DFT results

| formula | system | theory | shortest adsorbate–surface N–Cu distance [Å] |
|---|---|---|---|
| benzotriazole adsorbed on bare Cu(111) | coverage 1.14 × 10¹⁴ cm⁻², molecular state | rev-vdW-DF2 | 2.08 |